Calculated properties

- hafnium niobium carbide (HfNbC2) (P4/mmm, #123), tantalum replacing hafnium, substituted fraction x = 1/8: r2SCAN lattice constant a 3.212 Å, lattice constant c 4.539 Å, mean distance from the doped site to its 6 nearest neighbours 2.241 Å, change in volume per atom -0.680 %
- Ag3SbSe3 (R3c, #161): PBE electron effective mass 0.41 electron masses
- silver indium gallium selenide (Ag2InGaSe4) (I-4, #82), (100) face, 9.0 Å slab: r2SCAN surface energy 0.62 J/m²
- Al4HfZrC5 (Cm), Hg substituting for Al (site 1 of 4), 1 in 12: PBE density of states within about 0.4 eV of the Fermi level 0.206 states/eV per atom